Simulation summary

With PBEsol on HSE06 geometries, we obtain for the O–N complex (O_P–N_P) in zincblende gallium phosphide [#216] (charge 0, spin 1/2, about Cs symmetry, nucleus: Ga with 1 N at 2.05 Å and 2 P at 2.43 Å, with the most spin) (remark: the isotropic part lacks core polarization) a gallium-69 contact hyperfine constant of 1852 MHz and an axial hyperfine coupling constant b of ⁶⁹Ga (with A∥ = a + 2b) of 63.1 MHz.
Calculations on Tc on Ti's site in tetragonal SrTiO3 [I4/mcm] (charge 0, spin 3/2, about C1 symmetry, nucleus: Ti with 6 O at 1.88 to 2.05 Å, 3.9 Å from the atom with the most spin, mean of 3 alike) with r²SCAN on HSE06 geometries (remark: not checked against measurements; some of the distortion may be the host's own) yield a C_Q(⁴⁷Ti) of 3.11 MHz.
With DD-r²SCAN, we obtain for B on C's site next to Mg on Si's site in 4H-SiC [P63mc] (on the hexagonal site of Si and the quasi-cubic site of C, net spin 1 μB at charge 0 and 0 μB at charge -1) (remark: one charge is never the lowest (negative U); such values missed their lab check) a vertical emission energy for radiative electron capture at charge state 0 of 2.31 eV, a vertical optical ionization energy, electron to the conduction band, initial charge state -1 of 3.01 eV, a vertical emission energy for radiative capture of a hole by the defect in charge state -1 of 0.50 eV and an optical ionization energy (vertical) for hole detrapping from charge 0 of 1.19 eV.
Calculations on a 4-atom Pd cluster on monolayer 1T-HfS2 (lowest flat-lying form) with r²SCAN+rVV10 yield a minimum Pd-Pd interatomic distance in the cluster of 2.79 Å, a nearest-neighbor distance to a surface S atom of 2.33 Å, a Bader net charge on the supported cluster (positive = electron-deficient) of 0.06 e, a total Hirshfeld spin moment of the cluster of 0.0 μB and a metal–support adhesion energy of the whole cluster, with the free cluster held in its adsorbed shape (positive if bound) of 9.85 eV.
With rev-vdW-DF2//r²SCAN+rVV10, we obtain for the ligand transfer F* + TiBr4 → Br* + TiFBr3, which hands Br to a top Si atom (originally bonded to 3 O and 1 F) on F-covered α-cristobalite SiO2(101), 4.9 F per nm² (surface area of 1.63 nm² per cell) (remark: not checked against measurements) a pre-reaction adsorption energy, negative for a bound state of -0.30 eV, a ΔE_rxn (separated reactants → separated products) of 0.38 eV, a reaction energy with products still adsorbed, relative to the separated reactants of 0.01 eV and a desorption energy of the product molecule of 0.37 eV.
With DD-PBE0 on HSE06 geometries, we obtain for the Zr–Si complex (Zr_Hf–Si_Hf) in polar orthorhombic hafnium oxide [#29] (charge +1, spin 1/2, about C1 symmetry, nucleus: O with 1 Si at 1.78 Å, 1 Hf at 2.48 Å and 1 Zr at 2.71 Å, with the most spin) (remark: the electron may be partly the host's own) a ¹⁷O A_iso of -47.2 MHz, a ¹⁷O anisotropic HFCC A_aniso (A∥ = A_iso + 2A_aniso) of -109 MHz, an eQV_zz/h at the ¹⁷O nucleus of -10.5 MHz and a net spin within the atom's Voronoi cell of 0.698 electrons.
With PBEsol on HSE06 geometries, we obtain for an N dangling bond (backed by two Si and one Ga) (charge +1; 1.3 Å into the amorphous Si3N4 from the interface at the metal face (0001) of Al0.25Ga0.75N; nearest its centre are N at 0.0 Å, Si at 1.7 Å and Si at 1.8 Å) in a stack of Si3N4/Al0.25Ga0.75N structure with polar interfaces (remark: atoms' shifts narrowly missed their lab check; one small model of the interface; includes a wider rearrangement of the stack) an initial-state contribution to the defect-induced N 1s binding-energy shift of an atom 3.2 Å from the defect's center of 0.62 eV, an initial-state contribution to the defect-induced Al 2p binding-energy shift of an atom 3.4 Å from the defect's center of 0.10 eV, an initial-state contribution to the defect-induced Si 2p binding-energy shift of an atom 3.5 Å from the defect's center of 0.14 eV and an initial-state contribution to the defect-induced N 1s binding-energy shift of an atom 3.5 Å from the defect's center of 0.40 eV.
With PBEsol + non-self-consistent spin-orbit coupling on rescaled r²SCAN geometries, we obtain for a free-standing (11-20) nanofilm (thickness 1.13 nm) of molybdenum phosphide [#187] (slab of 7 atomic layers, ordered N adlayer (5.6 atoms/nm²) on the top surface, 300 K, transport along [0001]) (remark: not checked against measurements; functionals differ widely on its moments) a ballistic conductance per unit width at E − E_F = -0.2 eV of 6.02 G₀/nm, a ballistic conductance per unit width at E − E_F = -0.1 eV of 7.42 G₀/nm, a ballistic conductance per unit width at E − E_F = +0.1 eV of 6.23 G₀/nm and a ballistic conductance per unit width at E − E_F = +0.2 eV of 5.71 G₀/nm.
Calculations on gaseous GaMe2(NHtBu) (name: (tert-butylamido)dimethylgallium) with binary-encounter-Bethe (BEB) theory on G0W0 levels//ωB97X-D3(BJ) (remark: not checked against measurements) yield an electron energy at which the ionization cross section peaks of 74 eV.
With r²SCAN, we obtain for an O atom (bonded to 2 In and 2 Zn; 3.93 Å from the defect) at an O vacancy holding one H (charge +1; as H on metal; the missing O was bonded to 2 In and 2 Zn; nearest metals Zn at 1.7 Å, Zn at 1.8 Å, In at 2.5 Å, In at 2.7 Å and Zn at 3.6 Å) in amorphous phase of In-Ga-Zn-O with 3:1:1 cation stoichiometry (remark: such values missed their lab check; a learned potential made the glass) an oxygen-17 quadrupolar coupling C_Q of 2.77 MHz and a quadrupole asymmetry parameter η of 0.22.
Calculations on vacancy-mediated migration of Rh in cobalt disilicide [#225] (occupying the Co lattice site, associated with a missing Co atom) with PBEsol on r²SCAN geometries (remark: not checked against measurements; an upper bound; activation energies built on it missed their lab check) yield a barrier to long-range 3D migration of 2.40 eV and an E_saddle,max (solute hops) − E_min (solute–vacancy pair) of 1.63 eV.
Calculations on Cr on Ti's site in TiC [Fm-3m] with optB86b-vdW on r²SCAN geometries yield a magnetic moment on the Cr atom of 0 μB.